DFT results

ωB97X-D3(BJ) gives the transition state of the gas-phase reaction MoO2Br2 + Si(OH)2(OSiH3)2 → MoO2(OSi(OH)(OSiH3)2)Br + HBr (singlet path; second reactant: a molecular model of a geminal silanol; surface modeled: silica) (remark: another of the model's groups binds in the highest saddle, which may lie too low) a Mo-Br distance (breaking bond) of 2.88 Å, a Mo-Br Mayer bond order (breaking bond) of 0.48, a H-O distance (breaking bond) of 1.40 Å, a H-O Mayer bond order (breaking bond) of 0.20, a Mo-O distance (forming bond) of 1.98 Å and a Mo-O Mayer bond order (forming bond) of 0.62.

ωB97X-D3(BJ) predicts that the gas-phase abstraction MoBr4 + SiH3 → MoBr3 + SiH3Br has a Mo-Br distance (reacting bond in the first reactant) of 2.36 Å, a Mo-Br Mayer bond order (reacting bond in the first reactant) of 1.17 and a Hirshfeld charge on the Mo in the first reactant of 0.49 e.

ωB97X-D3(BJ) predicts that the transition state of the gas-phase ligand exchange MoO2Br2 + Zn(C2H5)2 → MoO2(C2H5)Br + Zn(C2H5)Br (singlet path) has a Mo-Br distance (breaking bond) of 2.44 Å, a Mo-Br Mayer bond order (breaking bond) of 0.98, a Zn-C distance (breaking bond) of 1.99 Å, a Zn-C Mayer bond order (breaking bond) of 0.88, a Mo-C distance (forming bond) of 3.01 Å and a Mo-C Mayer bond order (forming bond) of 0.17.

ωB97X-D3(BJ) gives the transition structure for forming MoBr3 and SiH3Br from MoBr4 and SiH3 by gas-phase abstraction (quartet path) a Mo-Br distance (breaking bond) of 2.46 Å, a Mo-Br Mayer bond order (breaking bond) of 0.82, a Si-Br distance (forming bond) of 2.58 Å and a Si-Br Mayer bond order (forming bond) of 0.51.

ωB97X-D3(BJ) gives the reactant complex of the gas-phase ligand exchange MoO2Br2 + Al(N(CH3)2)3 → MoO2(N(CH3)2)Br + Al(N(CH3)2)2Br (singlet) a Mo-Br distance (bond that the reaction breaks) of 2.47 Å, a Mo-Br Mayer bond order (bond that the reaction breaks) of 1.03, a Al-N distance (bond that the reaction breaks) of 1.98 Å, a Al-N Mayer bond order (bond that the reaction breaks) of 0.54, a Mo-N distance (bond that the reaction forms) of 2.16 Å and a Mo-N Mayer bond order (bond that the reaction forms) of 0.65.

ωB97X-D3(BJ) gives the ligand-exchange pathway from MoO2Br2 + Al(CH3)3 to MoO2(CH3)Br + Al(CH3)2Br in the gas phase a Mo-Br distance (reacting bond in the first reactant) of 2.38 Å, a Mo-Br Mayer bond order (reacting bond in the first reactant) of 1.03, a Hirshfeld charge on the Mo in the first reactant of 0.83 e, a Al-C distance (reacting bond in the second reactant) of 1.96 Å, a Al-C Mayer bond order (reacting bond in the second reactant) of 1.05 and a Hirshfeld charge on the Al in the second reactant of 0.59 e.

ωB97X-D3(BJ) gives the MoO2Br2···Si(OH)(OSiH3)3 reactant complex on the gas-phase pathway to MoO2(OH)Br + SiBr(OSiH3)3 (singlet; second reactant: a molecular model of a lone silanol; surface modeled: silica) a Mo-Br distance (bond that the reaction breaks) of 2.44 Å, a Mo-Br Mayer bond order (bond that the reaction breaks) of 0.93, a Si-O distance (bond that the reaction breaks) of 1.67 Å, a Si-O Mayer bond order (bond that the reaction breaks) of 1.03, a Mo-O distance (bond that the reaction forms) of 2.37 Å and a Mo-O Mayer bond order (bond that the reaction forms) of 0.21.